* WCd12 (Im-3): MACE-MPA-0 (machine-learned potential) Hill shear modulus 13.18 GPa, Young's modulus (Voigt–Reuss–Hill average) 36.59 GPa, C11 69.43 GPa, C12 46.69 GPa, C44 14.55 GPa, Poisson's ratio (Hill) 0.388
* Cr2Co3Sn2 (R3m): PET-OMat-S (machine-learned potential) Hill shear modulus 54.26 GPa, Young's modulus (Voigt–Reuss–Hill average) 141.8 GPa, C11 204.8 GPa, C12 103.3 GPa, C13 72.35 GPa, C33 197.3 GPa
* Ru3PtPdNi7 (Fmmm): PET-OMat-S (machine-learned potential) Hill shear modulus 83.66 GPa, Young's modulus (Voigt–Reuss–Hill average) 221.4 GPa, Poisson's ratio (Hill) 0.324, polycrystalline P-wave velocity 5.319 km s⁻¹, polycrystalline shear wave velocity 2.717 km s⁻¹, θ_D from the mean sound velocity 391.5 K
* Ag2SnCl6 (R-3): PET-MAD-S 1.6+D3(BJ) (machine-learned potential) Hill shear modulus 9.37 GPa, Young's modulus (Voigt–Reuss–Hill average) 24.31 GPa, C11 40.81 GPa, C12 21.31 GPa, C13 8.46 GPa, C33 28.57 GPa
* AuCd2AlTe4 (I-42m): DFT-r2SCAN Hill shear modulus 16.98 GPa, Young's modulus (Voigt–Reuss–Hill average) 45.51 GPa, C11 61.51 GPa, C12 40.07 GPa, C13 40.64 GPa
* LaHg2Al (Fm-3m): DFT-r2SCAN Hill shear modulus 2.84 GPa, Young's modulus (Voigt–Reuss–Hill average) 8.41 GPa, C11 76.74 GPa, C12 58.50 GPa, C44 0.95 GPa, Poisson's ratio (Hill) 0.478
* MoTa2Se4 (C2/m): PET-OMat-S (machine-learned potential) Hill shear modulus 58.63 GPa, Young's modulus (Voigt–Reuss–Hill average) 146.6 GPa, Poisson's ratio (Hill) 0.250, polycrystalline P-wave velocity 4.324 km s⁻¹, polycrystalline shear wave velocity 2.497 km s⁻¹, θ_D from the mean sound velocity 306.5 K
* Hf3ZrCu4 (P4/mmm): MACE-MPA-0 (machine-learned potential) Hill shear modulus 41.60 GPa, Young's modulus (Voigt–Reuss–Hill average) 111.4 GPa, C11 145.2 GPa, C12 102.0 GPa, C13 100.4 GPa, C33 144.5 GPa
* Mg3PbH2 (Cmcm): HISS Hill shear modulus 27.85 GPa, Young's modulus (Voigt–Reuss–Hill average) 70.50 GPa, Poisson's ratio (Hill) 0.266, polycrystalline P-wave velocity 4.229 km s⁻¹, polycrystalline shear wave velocity 2.389 km s⁻¹, θ_D from the mean sound velocity 314.0 K
* SrLuF5 (C2/c): PET-MAD-S 1.6 (machine-learned potential) Hill shear modulus 31.86 GPa, Young's modulus (Voigt–Reuss–Hill average) 85.05 GPa, Poisson's ratio (Hill) 0.335, polycrystalline P-wave velocity 4.461 km s⁻¹, polycrystalline shear wave velocity 2.224 km s⁻¹, θ_D from the mean sound velocity 314.6 K
* Ca2OsBiO6 (R-3): DFT-r2SCAN Hill shear modulus 56.57 GPa, Young's modulus (Voigt–Reuss–Hill average) 148.9 GPa, C11 248.4 GPa, C12 123.1 GPa, C13 84.67 GPa, C33 170.9 GPa
* Ti3NbCo2 (P4/mmm): PET-OMat-S (machine-learned potential) Hill shear modulus 43.47 GPa, Young's modulus (Voigt–Reuss–Hill average) 118.9 GPa, C11 200.9 GPa, C12 149.3 GPa, C13 117.2 GPa, C33 184.8 GPa
* InAlPAs (P3m1), on the lattice of InAlPSb: DFT-r2SCAN Hill shear modulus 34.53 GPa, Young's modulus (Voigt–Reuss–Hill average) 80.61 GPa, C11 90.31 GPa, C12 20.64 GPa, C13 9.98 GPa
* Y4CoCuS2 (Amm2): SevenNet-0 (machine-learned potential) Hill shear modulus 25.49 GPa, Young's modulus (Voigt–Reuss–Hill average) 69.10 GPa, Poisson's ratio (Hill) 0.355, polycrystalline P-wave velocity 4.622 km s⁻¹, polycrystalline shear wave velocity 2.190 km s⁻¹, θ_D from the mean sound velocity 265.1 K
* TlCuF3 (Pm-3m): MACE-MPA-0 (machine-learned potential) Hill shear modulus 22.27 GPa, Young's modulus (Voigt–Reuss–Hill average) 60.17 GPa, C11 87.42 GPa, C12 57.09 GPa, C44 28.82 GPa, Poisson's ratio (Hill) 0.351
* Cs2LuScS4 (R-3m): SevenNet-0 (machine-learned potential) Hill shear modulus 23.57 GPa, Young's modulus (Voigt–Reuss–Hill average) 59.85 GPa, C11 76.36 GPa, C12 26.01 GPa, C13 24.44 GPa, C33 87.46 GPa